Computed values

crystal & system & functional & remark & E$_{rel}$ of OH next to two trapped electrons (charge -1, hydride taken as zero) [eV] \\
\hline
interstitial H in a non-crystalline In-Ga-Zn mixed oxide (In:Ga:Zn = 1:3:2 by moles of metal) & average over sites & DD-PBE0 & a learned potential made the glass; not checked against measurements; some of its traps are shallow in r2SCAN, and may ionise in a larger cell & -0.33 \\
interstitial H in amorphous In-Zn-O with an In/Zn atomic ratio of 1/1 & average over sites & r2SCAN meta-GGA & a learned potential made the glass; not checked against measurements; some of its traps are shallow in r2SCAN, and may ionise in a larger cell & -0.40 \\